## rhombohedral VI3 (R-3, No. 148)
rev-vdW-DF2 results
remark: open d shells are described poorly without a U
shortest I-V distance: 2.747 Å